Simulation summary

## NiAgC₄N₄ (Cmcm, orthorhombic)
PET-OMat-S+D3(BJ) (machine-learned potential) results
mean atomic volume: 16.2 A^3/atom